Compound, System, Functional, Remark, Result
aqueous-phase oxidation of Al(OH)₂(H₂O)-AsH₂ (a model cluster for AlAs) with Br₂ at the Al-As bond, "3 further explicit waters, etchant at 1 mol/L, multistep oxidation", ωB97M-V/SMD//B3LYP-D4, this method missed its lab check; includes the metal's uptake of water; the metal may hold too few waters, "relative Gibbs energy of the pre-reactive complex (25 °C, separated reactants as zero) 4.7 kJ mol⁻¹; ΔG_rel of the first intermediate vs. separated reactants, oxidant dissociated, bond still intact, metal without any new group except water, 25 °C -206.6 kJ mol⁻¹; G(INT2) − G(separated reactants), bond intact, oxidant split, no new ligand other than H2O on the metal, 25 °C -208.1 kJ mol⁻¹; G(TS3, Al-As breaking) − ΣG(isolated reactants) at 25 °C -207.8 kJ mol⁻¹; G_rel of the product complex (25 °C, reference: infinitely separated reactants) -283.3 kJ mol⁻¹"
wet-etch step in which aqueous HF₂⁻ breaks the Ge-O bond of the SiGe oxide model Ge(OH)₃-OSiH₃, "6 further explicit waters, etchant at 1 mol/L, associative path", ωB97M-V/SMD//B3LYP-D4, this method missed its lab check, "relative Gibbs energy of the pre-reactive complex (25 °C, separated reactants as zero) 19.5 kJ mol⁻¹; relative Gibbs energy of TS1 (Ge-F formation, 25 °C, separated reactants taken as zero) 31.6 kJ mol⁻¹; ΔG_IM relative to the sum of the isolated reactants (adduct intermediate, T = 25 °C) 17.5 kJ mol⁻¹; ΔG_TS2 (Ge-O breaking + H transfer, T = 25 °C, relative to the free reactants) 39.2 kJ mol⁻¹; G_rel of the product complex (25 °C, reference: infinitely separated reactants) -2.6 kJ mol⁻¹"
the aqueous cleavage of the Si-Ge bond of SiF3-Ge(GeH3)3 (a cluster model of SiGe) by HF, "3 further explicit waters, etchant at 1 mol/L, associative path", PBE0-D3(BJ)/SMD//B3LYP-D4, this method missed its lab check, "relative Gibbs energy of the pre-reactive complex (25 °C, separated reactants as zero) 35.1 kJ mol⁻¹; G(first intermediate, adduct) − G(separated reactants) at 25 °C 11.2 kJ mol⁻¹; ΔG‡(TS2) with respect to the separated reactants for Si–Ge bond scission at 25 °C 75.8 kJ mol⁻¹; second-intermediate free energy referenced to the free reactants (bond broken, entering group bonded to the centre, 25 °C) 71.7 kJ mol⁻¹; G(TS3) − ΣG(isolated reactants) for Si–O bond making with H transfer at 25 °C 72.3 kJ mol⁻¹; G_rel of the product complex (25 °C, reference: infinitely separated reactants) -52.0 kJ mol⁻¹"
"peroxyacetic acid/HF oxidation of the Ge-H bond in the SiGe cluster model GeH(SiH₃)₂-H, in water", "3 further explicit waters, etchant at 1 mol/L, its parts already together, one-step oxidation", LC-ωPBE-D3(BJ)/SMD//B3LYP-D4, this method missed its lab check, "relative Gibbs energy of the pre-reactive complex (25 °C, separated reactants as zero) 23.7 kJ mol⁻¹; Gibbs energy of activation Δ‡G from separate reactants (T = 25 °C, making Ge–O and H–O, breaking Ge–H and O–O, transferring 2 H) 144.2 kJ mol⁻¹; G_rel of the product complex (25 °C, reference: infinitely separated reactants) -341.7 kJ mol⁻¹"